Computed values

According to PBEsol ΔSCF on r2SCAN+rVV10 geometries, an O atom (in Cl3MoO; bonded to Mo, and to Al of the surface) of reacted MoOCl4 (split into Cl3MoO (on Al and Ni) and Cl (on Al and Ni)) on clean NiAl(110) slab (coverage 1.08 per nm²) (remark: its lab check passed, but had no case like this; other products may be lower) has an O 1s BE (vs. E_F, one-point calibration to experiment) of 530.32 eV.